| Formula | Symmetry | Functional | Mean on site force constant (La) [N/m] | Mean on site force constant (Ru) [N/m] | Mean on site force constant (Al) [N/m] |
|---|---|---|---|---|---|
| La$_5$Ru$_3$Al$_2$ | I2$_1$3, cubic | r2SCAN | 75 | 62 | 98 |